| crystal | symmetry | system | functional | modulus of rigidity at low strain [GPa] |
|---|---|---|---|---|
| MoS$_2$ | P6$_3$/mmc, hexagonal | 2H phase, sheared along [$\bar{1}$2$\bar{1}$0] on (10$\bar{1}$0), remaining stresses zero | r2SCAN+rVV10 | 86 |